First-principles data

| compound | functional | remark | result |
|---|---|---|---|
| hexagonal Mo₂GaC(0001)/scheelite-type SrZnF₄(101) Schottky contact | r²SCAN+rVV10 with HSE06 band edges | this method failed a lab check: a barrier's change between two metals on one substrate | Schottky barrier to the conduction band 2.46 eV; Schottky barrier to the valence band 5.20 eV |
| film of Fe(110) on Ga₂O₃(011̄2) (corundum structure) | r²SCAN+rVV10 with HSE06 band edges | - | Schottky barrier to the conduction band 1.22 eV |